compound & space group & system & theory & remark & result \\
\hline
tetragonal SrCuIn$_3$(100) surface & #107 & 9.0 Å thin film & HSE06 & doubtful: it includes the strain energy of another functional's geometry & E$_{surf}$ 0.73 J/m2 \\
ZrTiN & Pmmn & (100) surface, 9.5 Å film & optB86b-vdW & - & average DOS within approximately ±0.2 eV of the Fermi level 0.843 states/eV per atom \\
monoclinic RbNaZnS$_2$ & #15 & - & HSE06 & - & mean interatomic distance between rubidium and its 6 nearest neighbouring atoms 3.452 Å \\
rhombohedral MoBiF$_6$ & #148 & - & r²SCAN & - & largest atomic spin magnetic moment 1.993 μ_B \\
tetragonal CaPt$_2$GaSi & #129 & - & r²SCAN & - & average DOS within approximately ±0.2 eV of the Fermi level 0.524 states/eV per atom \\
monoclinic Ba$_4$Sr$_3$Ca$_2$(010) surface & #12 & 10.0 Å thin film & optB88-vdW & - & work function Φ 2.66 eV \\
monoclinic Ta$_2$ZnBr$_6$ & #12 & - & HSE06+D3(BJ) & - & computed energy gap 0.00 eV \\
monoclinic Cs$_2$PbZn$_2$S$_4$ & #12 & - & r²SCAN & - & enthalpy of formation -1.09 eV per atom \\
monoclinic TaIrO$_4$ & #12 & neutral tantalum vacancy, relative to the pure elements, supercell of 48 atoms & MACE-MPA-0 (machine-learned potential) & - & E$_f$ 7.58 eV \\
hexagonal Zr$_2$PdAl$_3$(10$\bar{1}$0) surface & #194 & 9.2 Å thin film & PBEsol & - & E$_{surf}$ 1.82 J/m2 \\
orthorhombic B$_5$N$_4$As & #44 & - & PBEsol & - & average DOS within approximately ±0.4 eV of the Fermi level 0.035 states/eV per atom \\
Sc5As4Se & Immm & (010) surface, 8.1 Å film & BEEF-vdW & - & work function Φ 3.94 eV \\
orthorhombic Cu$_2$Al(001) surface & #63 & 10.6 Å thin film & PBEsol & - & E$_{surf}$ 1.35 J/m2 \\
monoclinic Hg$_3$Zn$_3$SeTe$_5$ & #6 & gold dopant on a mercury site (site 3 of 3), 1/6 substitution & PBEsol & - & substitution energy E$_{sub}$ 0.62 eV \\
tetragonal Co$_3$Ga$_2$(110) surface & #123 & 5.9 Å thin film & PBEsol & - & average DOS within approximately ±0.2 eV of the Fermi level 0.910 states/eV per atom; spin polarisation near the Fermi level -30.95 %; largest atomic spin magnetic moment 1.889 μ_B \\
orthorhombic LaIr$_2$GeP & #67 & lead dopant on a germanium site, 1/6 substitution & N12 & - & average DOS within approximately ±0.4 eV of the Fermi level 0.599 states/eV per atom \\